First-principles data

V2Ti3Ge3 (space group P6_3/mcm, no. 193) (gap: HSE06, wavelength: 193, period: 100, width: 30, height: 150) was studied in r2SCAN, with independent particles, where its n_film(193 nm) equals 2.16 and its thin-film extinction coefficient (k) at λ = 193 nm equals 2.28.

zincochromite (zinc chromite) (gap: G0W0, wavelength: 193, period: 100, width: 30, height: 150) was studied in r2SCAN with the gap of VASP's G0W0@r2SCAN, with independent particles, where its n_film(193 nm) equals 2.84 and its thin-film extinction coefficient (k) at λ = 193 nm equals 0.56.

Within r2SCAN, with independent particles, MnP-type chromium(III) phosphide (space group Pnma, no. 62) (gap: HSE06, wavelength: 193, period: 100, width: 30, height: 150) is found to have a n_film(193 nm) of 2.51 and a thin-film extinction coefficient (k) at λ = 193 nm of 2.89.

Within r2SCAN+rVV10, with independent particles, NiSc2As (space group P2_1/m, no. 11) (gap: HSE06, wavelength: 193, period: 100, width: 30, height: 150) is found to have a n_film(193 nm) of 1.58 and a thin-film extinction coefficient (k) at λ = 193 nm of 1.83.

Within PBEsol, with independent particles, Ag2BaAs2 (space group I4/mmm, no. 139) (gap: HSE06, wavelength: 193, period: 100, width: 30, height: 150) is found to have a n_film(193 nm) of 1.42 and a thin-film extinction coefficient (k) at λ = 193 nm of 1.80.

Co3Th4Sb8 (space group P-42m, no. 111) (gap: HSE06, wavelength: 193, period: 100, width: 30, height: 150) was studied in r2SCAN+rVV10, with independent particles, where its n_film(193 nm) equals 1.60 and its thin-film extinction coefficient (k) at λ = 193 nm equals 2.20.

Within r2SCAN+rVV10, with independent particles, GeSb4S4 (space group P-3m1, no. 164) (gap: HSE06, wavelength: 193, period: 100, width: 30, height: 150) is found to have a n_film(193 nm) of 0.89 and a thin-film extinction coefficient (k) at λ = 193 nm of 1.77.

Within r2SCAN, with independent particles, joséite-B (Bi4Te2S) (gap: HSE06, wavelength: 193, period: 100, width: 30, height: 150) is found to have a n_film(193 nm) of 0.87 and a thin-film extinction coefficient (k) at λ = 193 nm of 1.37.

AgIrTb4 (space group F-43m, no. 216) (gap: HSE06, wavelength: 193, period: 40, width: 12, height: 150) was studied in r2SCAN, with independent particles, where its n_film(193 nm) equals 1.27 and its thin-film extinction coefficient (k) at λ = 193 nm equals 1.69.

Ru2Tb5O12 (space group C2/m, no. 12) (gap: own, wavelength: 193, period: 100, width: 30, height: 150) was studied in r2SCAN, with independent particles, where its n_film(193 nm) equals 2.50 and its thin-film extinction coefficient (k) at λ = 193 nm equals 0.87.

Within PBEsol, with independent particles, BiAu4Mg5 (space group P4/mmm, no. 123) (gap: HSE06, wavelength: 193, period: 100, width: 30, height: 150) is found to have a n_film(193 nm) of 0.86 and a thin-film extinction coefficient (k) at λ = 193 nm of 1.53.

Ni6Si2B (space group P-62m) (gap: HSE06, wavelength: 193, period: 100, width: 30, height: 150) was studied in PBEsol, with independent particles, where its n_film(193 nm) equals 2.07 and its thin-film extinction coefficient (k) at λ = 193 nm equals 2.27.

Within r2SCAN+rVV10, with independent particles, GdZnSi3 (space group Cmmm) (gap: HSE06, wavelength: 193, period: 100, width: 30, height: 150) is found to have a n_film(193 nm) of 1.01 and a thin-film extinction coefficient (k) at λ = 193 nm of 2.42.

Within r2SCAN, with independent particles, barium chromate(V) (space group R-3m, no. 166) (gap: own, wavelength: 193, period: 100, width: 30, height: 150) is found to have a n_film(193 nm) of 2.24 and a thin-film extinction coefficient (k) at λ = 193 nm of 0.88.

In4SbS8 (space group Cm, no. 8) (gap: HSE06, wavelength: 193, period: 100, width: 30, height: 150) was studied in PBEsol, with independent particles, where its n_film(193 nm) equals 1.92 and its thin-film extinction coefficient (k) at λ = 193 nm equals 1.86.

Within r2SCAN+rVV10, with independent particles, MgSnSb2 (space group I-42d) (gap: own, wavelength: 193, period: 100, width: 30, height: 150) is found to have a n_film(193 nm) of 0.93 and a thin-film extinction coefficient (k) at λ = 193 nm of 2.16.